{"compound": "gamma-cesium lead triiodide", "system": "(001) biaxial strain, ε = +1%", "method": "PBEsol+D3", "calculated energy gap [eV]": 2.47}
{"compound": "RuNi2Al3", "space_group": "P4/mmm", "method": "r2SCAN+rVV10", "remark": "doubtful: it includes the strain energy of another functional's geometry", "E_form [eV/atom]": -0.72}
{"compound": "cubic titanium trialuminide", "method": "DFT (PBEsol)", "electronic density of states near the Fermi level (within about 0.4 eV) [states/eV per atom]": 0.567, "G_Hill [GPa]": 73.86, "isotropic Young's modulus in the Voigt–Reuss–Hill (VRH) scheme [GPa]": 181.6, "single-crystal elastic constant C11 [GPa]": 195.7, "single-crystal elastic constant C12 [GPa]": 69.99, "single-crystal elastic constant C44 [GPa]": 82.26, "experiment": "TiAl3 (DO_22, I4/mmm): Young's modulus = 216 GPa (298 K); TiAl3 (tI8, I4/mmm): shear modulus = 93 GPa (polycrystal, average of single-crystal constants)"}
{"compound": "A15 Nb3Au", "system": "(111) biaxial strain, ε_∥ = +3%, ε_⊥ = 0", "method": "HSE06 hybrid DFT", "electronic density of states near the Fermi level (within about 0.2 eV) [states/eV per atom]": 1.256, "energy relative to the unstrained structure [meV per atom]": 37.96, "mean in-plane stress σ_∥ (positive = tensile) [GPa]": 10.97}
{"compound": "Ti3Mn3IrRh2Sn3", "space_group": "Imm2", "method": "r2SCAN meta-GGA", "density ρ [g/cm3]": 9.965, "average nearest-neighbour interatomic distance [Å]": 2.661, "lattice constant a [Å]": 4.370, "unit-cell edge length b [Å]": 13.11, "c lattice constant [Å]": 6.180, "mean nearest-neighbour (NN) distance of rhodium for a coordination number of 8 [Å]": 2.674}
{"compound": "orthorhombic silicon diselenide", "space_group": "Ibam", "system": "P = 2 GPa", "method": "r2SCAN0", "calculated energy gap [eV]": 3.25, "experiment": "SiSe2 (phase not stated) at ambient pressure: band gap = 2.4 eV"}
{"compound": "CsCd2GaSe4", "space_group": "I-42m", "method": "r2SCAN meta-GGA", "remark": "doubtful: a reported test of magnetic order or of stability may not show what is said of it", "mean electronic dielectric constant ε_∞": 6.954}
{"compound": "PbHg5Se2Te4", "space_group": "Cm", "system": "P = 2 GPa", "method": "r2SCAN+rVV10", "V/N [A^3/atom]": 32.3}
{"compound": "MnCd3Se4", "space_group": "P-42m", "method": "DFT-LDA", "remark": "doubtful: it includes the strain energy of another functional's geometry", "E_form [eV/atom]": -0.37}
{"compound": "Li3H3ICl2Br3", "space_group": "Cm", "method": "PET-OMat-S (machine-learned potential)", "B_0 [GPa]": 10}
{"compound": "Ru3WO8", "space_group": "Immm", "method": "PBEsol+SOC", "electronic density of states near the Fermi level (within about 0.4 eV) [states/eV per atom]": 0.495}
{"compound": "Cu3AgGe2S4Te2", "space_group": "P1", "method": "r2SCAN+D3(BJ)", "E_form [eV/atom]": -0.30}
{"compound": "BaAuSnGe2", "space_group": "I4mm", "method": "r2SCAN meta-GGA", "electronic density of states near the Fermi level (within about 0.4 eV) [states/eV per atom]": 0.281, "Γ-point frequency of the computational cell's topmost phonon branch [cm^-1]": 175.9, "BaAuSn3–BaAuGe3 mixing energy (I4mm endmembers as reference) [meV per atom]": 10.51}
{"compound": "Ta2MoWN4", "space_group": "Amm2", "method": "HSE06 hybrid DFT", "V/N [A^3/atom]": 10.3}
{"compound": "ordered Ba0.5Sr0.5PbBr4", "space_group": "P-1", "method": "DFT-LDA", "E_form [eV/atom]": -1.78}
{"compound": "Mn2Fe", "space_group": "C2/c", "method": "MEAM (force field)", "G_Hill [GPa]": 38.07, "isotropic Young's modulus in the Voigt–Reuss–Hill (VRH) scheme [GPa]": 104.9, "isotropic Poisson ratio (VRH)": 0.378, "polycrystalline longitudinal sound velocity [km/s]": 5.078, "isotropic aggregate V_S [km/s]": 2.250, "θ_D from elastic constants [K]": 328.4}
{"compound": "Zr3NiCu2Al3", "space_group": "P-62m", "method": "DFT-LDA", "V/N [A^3/atom]": 15.5}
{"compound": "Pd2PtAl", "space_group": "P4/mmm", "method": "r2SCAN meta-GGA", "E_form [eV/atom]": -0.59}
{"compound": "SrRh2As2", "space_group": "I4/mmm", "system": "+2.4% strain applied along the [001] axis", "method": "r2SCAN meta-GGA", "V/N [A^3/atom]": 20.1}
{"compound": "RbYRuH6", "space_group": "F-43m", "method": "N12", "remark": "without LO-TO splitting", "highest phonon wavenumber at q = 0 (without LO–TO splitting) [cm^-1]": 1752}
{"compound": "Pd2B", "space_group": "P6_3/mmc", "method": "RPA@r2SCAN", "E_form [eV/atom]": -0.12}
{"compound": "MgIn2SnAs4", "space_group": "I-42m", "method": "CHGNet 0.3.0 (machine-learned potential)", "V/N [A^3/atom]": 28.9}
{"compound": "Sc2InGaN4", "space_group": "Cmmm", "system": "+2.4% biaxial strain in the (100) plane", "method": "r2SCAN meta-GGA", "calculated smallest direct gap [eV]": 0.583}
{"compound": "ZrNi2Cu3", "space_group": "P6/mmm", "method": "r2SCAN meta-GGA", "remark": "without LO-TO splitting", "highest phonon wavenumber at q = 0 (without LO–TO splitting) [cm^-1]": 362}
{"compound": "Mg3ZrRh4", "space_group": "R-3m", "method": "DFT (PBEsol)", "wavenumber of the lowest-lying optical phonon at the Brillouin zone centre (negative if imaginary) [cm^-1]": 111.8, "phonon-limited in-plane resistivity ρ_ab at 300 K [μΩ·cm]": 6.931, "c-axis resistivity due to electron-phonon scattering at 300 K [μΩ·cm]": 8.029, "electron-phonon coupling parameter": 0.150, "electron mean free path at 300 K [nm]": 17.37}
{"compound": "LaNi2Si", "space_group": "R-3m", "method": "HISS", "remark": "without LO-TO splitting", "highest phonon wavenumber at q = 0 (without LO–TO splitting) [cm^-1]": 357}
{"compound": "Sr2CuAgP2", "space_group": "P-6m2", "method": "r2SCAN-L", "calculated smallest direct gap [eV]": 0.537}
{"compound": "MgSiO3 (magnesium metasilicate)", "space_group": "R32", "system": "P = 2 GPa", "method": "evGW0@r2SCAN", "calculated energy gap [eV]": 8.80, "experiment": "MgSiO3 (enstatite, Pbca) at ambient pressure: band gap = 8.8 eV (300 K, normal-incidence specular reflectance)"}
{"compound": "Mg2Ga", "space_group": "P4/nmm", "method": "vdW-DF3-opt2", "electronic density of states near the Fermi level (within about 0.2 eV) [states/eV per atom]": 0.349}
{"compound": "double perovskite MgLa2GeO6", "system": "+1% strain applied along the [11-20] axis", "method": "r2SCAN meta-GGA", "remark": "without LO-TO splitting", "highest phonon wavenumber at q = 0 (without LO–TO splitting) [cm^-1]": 719}
{"compound": "W2IrNi", "space_group": "Pmm2", "system": "+3% strain applied along the [100] axis", "method": "DFT (PBEsol)", "V/N [A^3/atom]": 14.1}
{"compound": "NaInZrSe3", "space_group": "P2_1/m", "method": "r2SCAN meta-GGA", "V/N [A^3/atom]": 25.8}